Computed values

PbSiGe2 (space group P-4m2), on the lattice of SnSiGe2 by SevenNet-l3i5 (machine-learned potential) → incompressibility 82 GPa